First-principles data

With transition-state theory on RPBE with PBEsol's prefactor, we obtain for one adsorbed Re atom on an W(211) substrate (remark: the same calculation in r2SCAN+rVV10 missed its lab check on barriers) a rate per path of hopping in the easiest direction (25 °C) of 0.0026 s⁻¹, a rate per path of hopping in the easiest direction (100 °C) of 2.6 s⁻¹, a rate per path of hopping in the easiest direction (250 °C) of 6700 s⁻¹ and a rate per path of hopping in the easiest direction (400 °C) of 520000 s⁻¹.
Calculations on an individual Cu adatom on the (111) face of copper with transition-state theory on RPBE with r2SCAN+rVV10's prefactor (remark: the same calculation in r2SCAN+rVV10 missed its lab check on barriers; only a scale, as the barrier is under 3 kT) yield a rate per path of hopping in the easiest direction (25 °C) of 2.6e+11 s⁻¹, a rate per path of hopping in the easiest direction (100 °C) of 4e+11 s⁻¹, a rate per path of hopping in the easiest direction (250 °C) of 6.3e+11 s⁻¹ and a rate per path of hopping in the easiest direction (400 °C) of 8.1e+11 s⁻¹.
Calculations on a single Ru adatom on Co(0001) with 0.25 ML Sn substituted into the top layer with transition-state theory on r2SCAN+rVV10 with RPBE's prefactor (remark: not checked against measurements; the added element's arrangement is assumed) yield a rate per path of hopping in the easiest direction (25 °C) of 0.25 s⁻¹, a rate per path of hopping in the easiest direction (100 °C) of 98 s⁻¹, a rate per path of hopping in the easiest direction (250 °C) of 88000 s⁻¹ and a rate per path of hopping in the easiest direction (400 °C) of 3.8e+06 s⁻¹.
With transition-state theory on PBEsol with r2SCAN+rVV10's prefactor, we obtain for an isolated Mo adatom on Mo(110) with 0.25 ML of In substituted into the surface layer (remark: not checked against measurements; the added element's arrangement is assumed) a rate per path of hopping in the easiest direction (25 °C) of 1.3e-18 s⁻¹, a rate per path of hopping in the easiest direction (100 °C) of 2.2e-12 s⁻¹, a rate per path of hopping in the easiest direction (250 °C) of 2.9e-05 s⁻¹ and a rate per path of hopping in the easiest direction (400 °C) of 0.26 s⁻¹.
Calculations on a single Mo adatom on the Ru_0.75Ni_0.25 top layer of Ru(0001) with transition-state theory on PBEsol with r2SCAN+rVV10's prefactor (remark: not checked against measurements; the added element's arrangement is assumed) yield a rate per path of hopping in the easiest direction (25 °C) of 0.19 s⁻¹, a rate per path of hopping in the easiest direction (100 °C) of 86 s⁻¹, a rate per path of hopping in the easiest direction (250 °C) of 90000 s⁻¹ and a rate per path of hopping in the easiest direction (400 °C) of 4.3e+06 s⁻¹.
With transition-state theory on RPBE with PBEsol's prefactor, we obtain for an isolated Rh adatom on Rh(111) with 0.25 ML of Ru substituted into the surface layer (remark: not checked against measurements; the added element's arrangement is assumed) a rate per path of hopping in the easiest direction (25 °C) of 68000 s⁻¹, a rate per path of hopping in the easiest direction (100 °C) of 2.3e+06 s⁻¹, a rate per path of hopping in the easiest direction (250 °C) of 1.2e+08 s⁻¹ and a rate per path of hopping in the easiest direction (400 °C) of 1.1e+09 s⁻¹.
Calculations on a single In adatom on Si(111), with one H on each top Si atom with transition-state theory on rev-vdW-DF2 with r2SCAN+rVV10's prefactor (remark: the same calculation in r2SCAN+rVV10 missed its lab check on barriers; a lower site between the capping atoms may have been missed; only a scale, as the barrier is under 3 kT) yield a rate per path of hopping in the easiest direction (25 °C) of 4.4e+10 s⁻¹, a rate per path of hopping in the easiest direction (100 °C) of 8e+10 s⁻¹, a rate per path of hopping in the easiest direction (250 °C) of 1.6e+11 s⁻¹ and a rate per path of hopping in the easiest direction (400 °C) of 2.3e+11 s⁻¹.
Calculations on a single Mo adatom on the Ta_0.75W_0.25 top layer of Ta(110) with transition-state theory on PBEsol with r2SCAN+rVV10's prefactor (remark: not checked against measurements; the added element's arrangement is assumed) yield a rate per path of hopping in the easiest direction (25 °C) of 2e-08 s⁻¹, a rate per path of hopping in the easiest direction (100 °C) of 0.00023 s⁻¹, a rate per path of hopping in the easiest direction (250 °C) of 9.8 s⁻¹ and a rate per path of hopping in the easiest direction (400 °C) of 3600 s⁻¹.
Calculations on one adsorbed Si atom on an Ir(111) substrate with transition-state theory on r2SCAN+rVV10 (remark: this method missed its lab check on barriers) yield a rate per path of hopping in the easiest direction (25 °C) of 6.7e+06 s⁻¹, a rate per path of hopping in the easiest direction (100 °C) of 1e+08 s⁻¹, a rate per path of hopping in the easiest direction (250 °C) of 2.3e+09 s⁻¹ and a rate per path of hopping in the easiest direction (400 °C) of 1.3e+10 s⁻¹.